formula & space group & theory & result & measured \\
\hline
Na₂BeGeSe₄ & I4̄, no. 82 & r2SCAN shifted to the HSE06 gap & refractive index at long wavelengths 2.33; electronic permittivity 5.42; refractive index at 589 nm 2.49; birefringence at long wavelengths 0.074; birefringence at 589 nm 0.069; Abbe number 10 & - \\
perovskite EuScO₃ & - & HSE06 & calculated band gap 3.07 eV & - \\
rock-salt PbTe & Fm-3m & r2SCAN+rVV10 shifted to the HSE06 gap & refractive index at long wavelengths 4.70; electronic permittivity 22.1; refractive index at 589 nm 8.19; onset of direct absorption at 1 per μm 1.37 eV; calculated onset above band gap 0.22 eV; onset of direct absorption at 10 per μm 1.67 eV & refractive index = 5.76 (at 8266 nm), electronic permittivity = 33 (approximate value) \\
La5ZnSe4 & I4/m & r2SCAN+rVV10 & width of hyperbolic range 0.00 eV; mean interband ε2 from 800 to 2500 nm 28 & - \\
Ra2ZnReO6 & Fm-3m & r²SCAN & site moments (Re) 0.48 μB & - \\
Li2Ti2Pt2GaAl & P-4m2 & r²SCAN & hole mass (in the ab plane) 1.2 m_e; hole mass (along c) 2.0 m_e & - \\
Ba₂In₂Sb₂P & P1̄, no. 2 & r2SCAN+rVV10 & mean interband ε2 from 800 to 2500 nm 17 & - \\
HfS3 & Cmcm & r2SCAN+rVV10 & nearest neighbours (S–S) 2.08 Å; nearest neighbours (Hf–S) 2.58 Å & - \\